Task: estimate the r²SCAN+SOC result for an In-on-Ag substitution in monoclinic Ba3Pd7Ag2 intermetallic (No. 12) (1/6 substitution).
Answer: DOS near E_F (about ±0.4 eV) 0.290 states/eV per atom

Task: estimate the r²SCAN+SOC result for orthorhombic InSnGaTe3 (indium tin gallium telluride) (No. 42).
Answer: DOS near E_F (about ±0.4 eV) 0.406 states/eV per atom